Computed values

revPBE+SOC run on CsCl-type CoGa, uniaxial [111] strain of +1.6%, laterally clamped finished: DOS near EF (about ±0.2 eV) = 0.619 states/eV per atom, ⟨vF⟩ = 2.486 10⁵ m/s
LDA run on moncheite (platinum ditelluride) finished: elastic stiffness coefficient c33 = 72.52 GPa, elastic stiffness coefficient c44 = 40.98 GPa
RPBE run on Zr2TaMoC4 in C2/m finished: DOS near EF (about ±0.2 eV) = 0.352 states/eV per atom
PBEsol run on K2MgHfO4 in C2/m, -1% strain applied along the [001] axis finished: E_strained − E_unstrained = 0.744 meV/atom, uniaxial stress (tension positive) = -1.608 GPa